{"compound": "isolated neutral Ca–Cd atom pair", "system": "most stable electronic state found within the spin-unrestricted approach", "method": "scalar-relativistic LDA", "remark": "unlike r2SCAN's", "net number of unpaired spins (0.5 Å apart)": 2, "net number of unpaired spins (2.4 Å apart)": 0.00}
{"compound": "SiMe3Cl adsorbed on fluorinated bixbyite In2O3(111), with 3.4 bridging F per nm²", "system": "molecular adsorption, coverage 0.56 nm⁻²", "method": "r2SCAN+rVV10", "remark": "at best metastable, as a reacted form is lower in r2SCAN+rVV10", "deformation energy of the surface [eV]": 0.07, "deformation energy of the adsorbate [eV]": 0.08, "interaction energy of the deformed adsorbate and surface [eV]": -1.08, "nonlocal dispersion term of the adsorption energy [eV]": -0.38}
{"compound": "In single atom on free-standing 1L 1H-MoS2 with three S column vacancies about one ring", "system": "at the relaxed adatom position", "method": "r2SCAN+rVV10", "Bader charge of In [e]": 0.38, "Hirshfeld moment of In [μB]": 0.02, "net spin moment [μB]": 1, "shortest In-Mo distance [Å]": 3.15}
{"compound": "amorphous Si3N4 with 4.3×10¹⁴ cm⁻² NH2 and 4.3×10¹⁴ cm⁻² NH", "system": "reaction N-H* + MoO2Cl2 → N-MoO2Cl* + HCl at a full inhibitor layer of butylamine (bound by BuNH2 → C4H11N*; 1.7 per nm²), less one molecule per cell,, 1.16 nm² supercell, gas pressure 10 Pa", "method": "transition-state theory on HSE06-D3(BJ)//r2SCAN+rVV10", "remark": "not checked against measurements; from a constrained structure, not a true saddle; its edge-sharing tetrahedra may be unusually reactive; one patch of a glass that a learned potential made; the products lie above the transition state; the slab has a lower form; with estimated vibrations", "Arrhenius activation energy of the reaction from the adsorbed state (400 °C) [eV]": 0.53, "log10 of the rate constant of the reaction from the adsorbed state in s⁻¹ (400 °C)": 9.2, "log10 of the reaction probability per collision (400 °C)": 0.0}
{"compound": "atomic H adsorbed on bare hexagonal La2O3(0001)", "system": "0.83 adsorbates per nm²", "method": "r2SCAN+rVV10", "remark": "not checked against measurements", "adsorption energy (negative if bound) [eV]": -0.81, "adsorption energy (against half a free H2 molecule) [eV]": 1.53}
{"compound": "porous organosilicate glass (SiCOH) with two methyl groups to three Si (modelled as Si27C18O45H54)", "system": "reaction Si-O + HCl → Si-Cl + H-O of one molecule with one Si-O bond, at one 1.64 Å bond picked for a low transition state, with the attacked Si bonded to 3 O and 1 C, and the leaving O to 2 Si at an angle of 133° to the bond", "method": "r2SCAN+rVV10", "remark": "barely checked against measurements; the glass is a bond-switching model; probably about 0.2 eV too low, to judge by coupled cluster on molecules; a higher saddle may lie on the way", "transition-state energy (relative to the free gas and the empty glass) [eV]": 0.85, "activation barrier (from the molecule's lowest state beside the bond) [eV]": 1.27}
{"compound": "α-cristobalite SiO2(101) surface with 4.9 single silanol groups per nm²", "system": "surface O atom (bonded to Si, and to Hf of the adsorbate; 0.3 Å below the adsorbate-free surface's top heavy atom) beside the adsorbed product of the step O-HfCl3* + glycol → O-HfCl2(OCH2CH2OH)* + HCl (earlier: HfCl4 binds at O-H and loses Cl as HCl), adsorbate coverage of 0.61 per nm²", "method": "r2SCAN on r2SCAN+rVV10 geometries", "remark": "the product may have lower forms", "Bader charge of O (ground state) [e]": -1.44, "Bader charge of O (with the core hole, counting its charge) [e]": -0.82}
{"compound": "reaction SiCl2N(CH3)2* → N(CH3)2* + SiCl2* on Si/Ti-terminated C54-TiSi2(131) (axes a < b < c)", "method": "r2SCAN+rVV10//rev-vdW-DF2", "remark": "the same calculation in rev-vdW-DF2 missed its lab check", "activation barrier from the adsorbed reactant [eV]": 1.06}
{"compound": "InGaZnO4 (IGZO)", "space_group": "P2/m", "system": "Si on the Ga site complexed with a Ga-site vacancy, Ga and Zn ordered in rows, charge -2, C1 symmetry, atom: the defect's Si, with 4 O as neighbours", "method": "r²SCAN", "on-site force constant (stiffest axis, with all other atoms held) [eV/Å²]": 51.2, "on-site force constant (middle axis, with all other atoms held) [eV/Å²]": 38.8, "on-site force constant (softest axis, with all other atoms held) [eV/Å²]": 30.1}
{"compound": "α-alumina", "system": "Br on the O site, total spin moment of 1 μB in the 0 charge state and 0 μB in the -1 charge state", "method": "DD-r2SCAN", "remark": "one charge is never the lowest (negative U); such barriers missed their lab check, and real ones can be far lower", "classical capture barrier from the configuration-coordinate curves (electron capture at charge 0) [eV]": 0.01, "Marcus capture barrier (electron capture at charge 0) [eV]": 0.01}
{"compound": "non-crystalline In–Ga–Zn oxide with [In]:[Ga]:[Zn] = 5:1:3", "system": "In atom (bonded to 5 O; 3.36 Å from the defect) at an O vacancy holding two H (charge 0; as two H on metals; the missing O was bonded to 3 In and 1 Zn; nearest metals In at 1.9 Å, In at 2.5 Å, In at 2.5 Å, Zn at 2.6 Å and In at 3.6 Å)", "method": "r²SCAN", "remark": "not checked against measurements; a learned potential made the glass; with the core hole its sign may differ", "initial-state In 1s binding-energy shift (relative to its element's mean in the defect-free film) [eV]": -0.09, "initial-state In 1s binding-energy shift (relative to the same atom without the defect) [eV]": 0.04}
{"compound": "bare Cu(111) surface", "system": "reaction MoCl5 → MoCl4* + Cl* at a full inhibitor layer of ethanol (bound by EtOH → C2H5O* + ½ H2; 4.7 per nm²), 1.48 nm² supercell, gas pressure 10 Pa", "method": "transition-state theory on optB88-vdW//r2SCAN+rVV10", "remark": "not checked against measurements; an unconfirmed saddle; the inhibitors move aside, over an unknown barrier; the product can fall back, so it assumes a further step that takes 1 s; with estimated vibrations", "log10 of the net rate per site in s⁻¹, ignoring competing reactions (250 °C)": -4.5, "log10 of the net rate per site in s⁻¹, ignoring competing reactions (400 °C)": -3.4, "log10 of the net rate per site in s⁻¹, ignoring competing reactions (550 °C)": -3.1}
{"compound": "amorphous Ta2O5 surface bearing 4.7 OH groups per nm²", "system": "reaction [C6H5N]H* + HfCl4 → [C6H5N]HfCl3* + HCl at a full inhibitor layer of aniline (bound by aniline + OH* → C6H6N* + H2O; 3.9 per nm²), 1.27 nm² supercell, gas pressure 10 Pa", "method": "transition-state theory on HSE06-D3(BJ)//r2SCAN+rVV10", "remark": "not checked against measurements; one patch of a glass that a learned potential made; the slab has a lower form; with estimated vibrations", "log10 of the net rate per site in s⁻¹, ignoring competing reactions (150 °C)": -15.4, "log10 of the net rate per site in s⁻¹, ignoring competing reactions (250 °C)": -12.6, "log10 of the net rate per site in s⁻¹, ignoring competing reactions (350 °C)": -10.6}
{"compound": "amorphous HfO2 bearing 6.7 OH groups per square nanometer", "system": "Cl atom (bonded to Al; accepting an H bond from O) of intact adsorbed AlMe2Cl, adsorbate coverage of 0.84 per nm²", "method": "HSE06 ΔSCF on r2SCAN+rVV10 geometries", "remark": "not checked against measurements; one small patch, and a learned potential made the glass", "core-level Cl 2p3/2 binding-energy shift (relative to Cl bonded to Al in gaseous AlMe2Cl) [eV]": -2.20}
{"compound": "bare Ru(0001) surface", "system": "reaction AlMe3 → AlMe2* + Me* (AlMe3 = trimethylaluminium) at a full inhibitor layer of (dimethylamino)trimethylsilane (bound by SiMe3(NMe2) → SiC5H14N* + ½ H2; 1.9 per nm²), 1.57 nm² supercell", "method": "rev-vdW-DF2//r2SCAN+rVV10", "remark": "not checked against measurements; other bonds change too; the inhibitors move aside, over an unknown barrier", "reaction energy (from the separated reactants to the adsorbed products) [eV]": -1.43}
{"compound": "an isolated pair of neutral Mn and Fe atoms", "system": "lowest electronic state found, positive if the Fe end is positive", "method": "scalar-relativistic r2SCAN", "dipole moment (1.1 Å apart) [D]": -0.23, "dipole moment (1.2 Å apart) [D]": -0.24, "dipole moment (1.3 Å apart) [D]": -0.26, "dipole moment (1.4 Å apart) [D]": -0.22, "dipole moment (1.5 Å apart) [D]": -0.26, "dipole moment (1.6 Å apart) [D]": 0.27}